First-principles data

GeF4 adsorbed on hydroxylated α-Al2O3(0001), with 15.3 bridging OH per nm², coverage 0.73 per nm², intact
functional: r²SCAN+rVV10
remark: not checked against measurements
electronic adsorption energy ΔE_ads, exothermic negative: -1.48 eV

β-gallium oxide, point defect Ag_i
functional: DD-RSH-CAM
remark: a lower state may be missing; this method missed its lab check on levels
zero-phonon line for electron capture in charge state +2: 3.84 eV
Franck–Condon shift for electron capture at charge +2: 1.03 eV
mean energy of the phonons coupled to electron capture by a center of charge +2: 69 meV
classical barrier for nonradiative electron capture in the +2 charge state: 1.92 eV
emission peak energy for radiative electron capture in charge state +2: 2.81 eV
emission FWHM at room temperature for electron capture in charge state +2: 0.67 eV

gas-phase dissociative electron attachment e⁻ + Ge(OH)(dmamp) → Ge(OH) + dmamp⁻, dmamp: 1-dimethylamino-2-methyl-2-propoxo
functional: B2GP-PLYP-D3(BJ)//ωB97X-D3(BJ)
remark: not checked against measurements
0 K thermochemical threshold energy: 2.68 eV

amorphous In-Ga-Zn oxide (In:Ga:Zn = 1:1:2), O atom (bonded to 1 Ga and 2 Zn; 2.95 Å from the defect) at an O vacancy holding one H (charge -1; as H on metal; the missing O was bonded to 2 Ga and 1 Zn; nearest metals In at 1.8 Å, Zn at 2.1 Å, Ga at 2.7 Å, In at 3.0 Å and Ga at 3.1 Å)
functional: r2SCAN meta-GGA
remark: not checked against measurements; a learned potential made the glass; it may ionize in a larger cell; metals trap two of the electrons, and in HSE06 such forms are almost never as stable as charge +1; without the cell's charged background, about 0.2 eV higher per unit of positive charge; with the core hole its sign may differ
initial-state O 1s core-level binding energy shift relative to the O average in the defect-free film: -0.07 eV
initial-state O 1s core-level shift (CLS) from the same atom's binding energy in the pristine structure: 0.01 eV

CF3C(O)2CHCO on Cu(111)
functional: rev-vdW-DF2
smallest bond length between O of the adsorbate and Cu of the surface: 1.99 Å
maximum O-C bond length within the adsorbate: 1.40 Å
longest C-C bond length in the adsorbate: 1.56 Å
maximum C-F bond length within the adsorbate: 1.36 Å

(2×1)-O/Mo(110) with 1/2 ML of O at 3-fold sites, reaction Hf(NMe2)4 → C8H23HfN4* + H* (by C-H scission, with the H going to the surface's O; Hf(NMe2)4 = tetrakis(dimethylamido)hafnium), surface cell area 1.12 nm², p = 10 Pa
functional: transition-state theory on r²SCAN+rVV10
remark: this method missed its lab check on sticking probabilities; crowded by its periodic images; other bonds change too; the adsorbed molecule has a nearly broken bond; the product can fall back, so it assumes a further step that takes 1 s; with estimated vibrations
log10 of net reaction events per site per second at 150 °C, disregarding competing reactions: -10.4
log10 of net reaction events per site per second at 250 °C, disregarding competing reactions: -8.5
log10 of net reaction events per site per second at 350 °C, disregarding competing reactions: -7.2
log10 of net reaction events per site per second at 450 °C, disregarding competing reactions: -6.3

amorphous In-Ga-O with In:Ga = 1:2, Ga atom (bonded to 5 O; to 6 O without the defect; 2.21 Å from the defect) at an O vacancy holding two H (charge +2; as one H on metal and a hydroxyl; the missing O was bonded to 4 Ga; nearest metals Ga at 1.8 Å, Ga at 2.0 Å, Ga at 2.2 Å, Ga at 2.2 Å and Ga at 3.3 Å)
functional: r2SCAN meta-GGA
remark: such values missed their lab check; a learned potential made the glass
C_Q(⁷¹Ga): 19.6 MHz
electric-field-gradient (EFG) asymmetry η: 0.70

wurtzite GaN with 12.5% Ca and 12.5% Ti on the cation sublattice, single-domain, fully relaxed Ga36Ca6Ti6N48 supercell, one special quasi-random structure
functional: r²SCAN+rVV10
remark: this method missed its lab check
piezoelectric modulus d33: 6.3 pm/V
piezoelectric modulus d31: -2.6 pm/V
piezoelectric modulus d15: -3.6 pm/V
substrate-clamped piezoelectric response d33,f along c: 4.21 pm/V

amorphous In-Ga-Zn-O (In:Ga:Zn = 1:1:4), O atom (bonded to 1 In and 3 Zn; 3.37 Å from the defect) at an O vacancy (charge +2; the missing O was bonded to 1 In and 3 Zn; nearest metals In at 1.6 Å, Zn at 2.5 Å, Zn at 2.5 Å, Zn at 2.7 Å and Ga at 3.0 Å)
functional: LAK on r²SCAN geometries
remark: such values missed their lab check; a learned potential made the glass
¹⁷O C_Q: 3.29 MHz

aqueous [CuF2(OH)(H2O)]⁻, square planar, doublet
functional: B3LYP-D4/C-PCM with no outer waters
d_min(Cu–F): 1.902 Å
longest Cu–F bond length: 1.912 Å
Cu–O distance to the hydroxido ligand: 1.894 Å
Cu–O(H2O) bond length: 2.078 Å

O vacancy in the vicinity of the a-In3GaZn2O8/a-HfO2 interface, mixed Hf/In coordination (1 Hf, 3 In), 0.7 Å inside a-In3GaZn2O8 from interface 2
functional: HSE06 hybrid DFT
remark: one site in one model; a metastable level; the glass itself may hold the carrier; this method missed its lab check; includes rebonding
charge transition level above the a-In3GaZn2O8 VBM for +1 → 0, at the fixed geometry of the initial charge state: 3.14 eV
E(q = 0, geometry of q = +1) − E(q = 0, relaxed geometry): 1.03 eV
charge transition level above the a-In3GaZn2O8 VBM for 0 → +1, at the fixed geometry of the initial charge state: 0.91 eV
E(q = +1, geometry of q = 0) − E(q = +1, relaxed geometry): 1.19 eV
mass-weighted displacement ΔQ between charge states +1 and 0: 5.8 amu^½ Å

an isolated pair of neutral Li and Cu atoms, lowest electronic state found
functional: scalar-relativistic r²SCAN
E(HOMO) at a distance of 0.7 Å: -3.64 eV
E(HOMO) at a distance of 0.8 Å: -3.79 eV
E(HOMO) at a distance of 0.9 Å: -4.02 eV
E(HOMO) at a distance of 1 Å: -4.26 eV
E(HOMO) at a distance of 1.1 Å: -4.45 eV
E(HOMO) at a distance of 1.2 Å: -4.59 eV

N in place of one Al atom 2.3 Å below the Al-terminated θ-CuAl2(001) surface, N relaxes off the site
functional: r²SCAN+rVV10 on rescaled rev-vdW-DF2 geometries
remark: the same calculation in rev-vdW-DF2 missed its lab check on pure metals; metastable, as a structure with a displaced host atom lies lower
N-on-Al defect formation energy E_f (chemical potentials: gas-phase NH3 − 3/2 H2 for N, elemental solid for Al): 1.11 eV

acid hydrolysis of the Si–N bond in the SiCN cluster model Si(NH2)3-NHSi(CH3)3 by aqueous H3O⁺, 3 additional explicit water molecules, 1 M etchant, associative mechanism
functional: r²SCAN-D4/SMD//B3LYP-D4
remark: this method missed its lab check; probably overstates the barrier, as another protonated group would leave first; ωB97M-V's Si-N barriers are far below those from measured etch rates
overall free-energy barrier ΔG‡ (25 °C, largest climb from the reactants or any earlier minimum): 46.3 kJ mol⁻¹
decadic logarithm of the Eyring–Polanyi rate per bond in s⁻¹ at 25 °C with etchant at 1 mol dm⁻³: 4.7

beta-Si3N4 (P63/m), interstitial Ti, charge +1, spin 3/2, about S6 symmetry, nucleus: Si with 4 N at 1.71 to 1.76 Å, 2.82 Å from the atom with the most spin, mean of 6 alike
functional: DD-PBE0 on HSE06 geometries
spin-up minus spin-down electron count in the atom's Voronoi cell: 0.028 electrons

clean Ru(0001), MoO2Cl2 adsorbed on a full inhibitor layer of acetylacetone (enol) (bound by Hacac → C5H7O2* + ½ H2; 2.5 per nm²), less one molecule per cell,, lateral cell area: 1.57 nm²
functional: rev-vdW-DF2//r²SCAN+rVV10
remark: not checked against measurements
molecular adsorption energy (negative if bound): -2.23 eV